{"formula": "zinc-blende AlAs", "sg": "F-43m", "case": "+3% uniaxial strain along [001]", "xc": "PBE+D3(BJ)", "energy relative to the unstrained cell [meV/atom]": 4.729, "uniaxial stress, positive in tension [GPa]": 2.316}
{"formula": "Ga2AlPAs2", "sg": "Pm", "case": "-1% biaxial strain in the (001) plane", "xc": "GFN1-xTB (tight binding)", "energy relative to the unstrained cell [meV/atom]": 1.780, "mean in-plane stress, positive in tension [GPa]": -1.303}